{"compound": "amorphous In-Ga mixed oxide with a molar In-to-Ga ratio of 1:2", "system": "O atom (bonded to 1 In and 2 Ga; 3.67 Å from the defect) at an O vacancy (charge +2; the missing O was bonded to 3 Ga; nearest metals Ga at 1.8 Å, Ga at 2.1 Å, Ga at 2.8 Å, In at 3.1 Å and Ga at 3.5 Å)", "method": "LAK on r2SCAN geometries", "remark": "such values missed their lab check; a learned potential made the glass", "quadrupole coupling C_Q of ¹⁷O [MHz]": 4.45}
{"compound": "Si0.5Ge0.5(100)-2×1:H (one per dimer atom) + O (6.5 per nm²)", "system": "recoil ejection of SiO from the surface, kick along the outward normal to the group SiO as a whole with ligands that it shared with its neighbours, which has 2 Si-Si, 1 Si-Ge and 1 O-Si bonds to the surface and whose Si lies 3.56 Å below the highest atom, 1.22 nm² cell at 0 K", "method": "r2SCAN+rVV10 on r2SCAN geometries", "remark": "not checked against measurements", "frozen-atom removal energy (to take neutral SiO far away with every atom frozen) [eV]": 7.99}
{"compound": "CuAl2", "space_group": "I4/mcm", "system": "free-standing 0.75 nm thick (101) film, 12 atomic layers, both faces Al-terminated and cut 0.34 Å above the next Cu layer, with 4.3 O atoms/nm² adsorbed in an ordered layer on the top face, 300 K, current along [1-1-1]", "method": "r2SCAN", "remark": "not checked against measurements", "ballistic conductance per width (Fermi level shifted by -0.2 eV) [G₀/nm]": 5.23, "ballistic conductance per width (Fermi level shifted by -0.1 eV) [G₀/nm]": 4.53, "ballistic conductance per width (Fermi level shifted by +0.1 eV) [G₀/nm]": 4.61, "ballistic conductance per width (Fermi level shifted by +0.2 eV) [G₀/nm]": 5.28}
{"compound": "amorphous In-Zn mixed oxide with a molar In-to-Zn ratio of 2:1", "system": "O atom (bonded to 2 In and 2 Zn at 1.98 to 2.23 Å), undefected host, quenched structure no. 6", "method": "LAK on r2SCAN geometries", "remark": "such values missed their lab check; a learned potential made the glass", "quadrupole coupling C_Q of ¹⁷O [MHz]": 1.24}